With PBEsol, we obtain for wurtzite silicon carbide (wurtzite-type initial configuration) (remark: doubtful: it includes the strain energy of another functional's geometry) an energy relative to the P63mc structure of 4.16 meV/atom. Calculations on δ-tungsten mononitride with revPBE (remark: doubtful: it includes the strain energy of another functional's geometry) yield an energy relative to the P63mc structure of 102.5 meV/atom. With PBEsol, we obtain for zinc-blende ZnS an energy relative to the P63mc structure of -0.74 meV/atom. Calculations on GaTe (gallium telluride) (space group R3m) with PBEsol+D3(BJ) (remark: doubtful: it includes the strain energy of another functional's geometry) yield an energy relative to the P63mc structure of -2.20 meV/atom. With r²SCAN, we obtain for 2H-barium manganite (space group P6_3/mmc) (remark: doubtful: it includes the strain energy of another functional's geometry) an energy relative to the P63mc structure of -0.05 meV/atom. With r²SCAN, we obtain for SnC (space group P3m1) an energy relative to the P63mc structure of 0.19 meV/atom. With LDA, we obtain for SnS2 (tin disulfide) (space group I-42d) (remark: doubtful: it includes the strain energy of another functional's geometry) an energy relative to the P63mc structure of 134.2 meV/atom. With LDA, we obtain for 3R-calcium digermanide (space group R-3m) (remark: doubtful: it includes the strain energy of another functional's geometry) an energy relative to the P63mc structure of 2.65 meV/atom. Calculations on B1-MoN (space group Fm-3m) with PW91 (remark: doubtful: it includes the strain energy of another functional's geometry) yield an energy relative to the P63mc structure of 387.9 meV/atom. With r²SCAN, we obtain for PtS2 (platinum disulfide) (space group Pa-3) (remark: doubtful: it includes the strain energy of another functional's geometry) an energy relative to the P63mc structure of 280.8 meV/atom. With PET-OMAD-S (machine-learned potential), we obtain for ordered ZnS0.5Se0.5 (space group P-4m2) an energy relative to the P63mc structure of -4.79 meV/atom. Calculations on the Nd-Au-Pb compound NdAuPb (space group P-3m1) with r²SCAN+D3(BJ) (remark: doubtful: it includes the strain energy of another functional's geometry) yield an energy relative to the P63mc structure of 68.63 meV/atom. With PET-MAD-S 1.6 (machine-learned potential), we obtain for GaSe (space group Fm-3m) (remark: doubtful: it includes the strain energy of another functional's geometry) an energy relative to the P63mc structure of 300.1 meV/atom. With PBEsol, we obtain for zinc-blende hafnium carbide (remark: doubtful: it includes the strain energy of another functional's geometry) an energy relative to the P63mc structure of 99.79 meV/atom. Calculations on MgSe (magnesium selenide) (space group R3m) with PBE yield an energy relative to the P63mc structure of -1.82 meV/atom. Calculations on wurtzite cadmium sulfide (space group P6_3mc) (wurtzite-type initial configuration) with r²SCAN yield an energy relative to the P63mc structure of -1.38 meV/atom. With r²SCAN, we obtain for AgI (space group F-43m) (remark: doubtful: it includes the strain energy of another functional's geometry) an energy relative to the P63mc structure of -4.56 meV/atom. Calculations on wurtzite GaN (space group P63mc) (started as wurtzite) with PET-OMat-S (machine-learned potential) (remark: doubtful: it includes the strain energy of another functional's geometry) yield an energy relative to the P63mc structure of -279.8 meV/atom.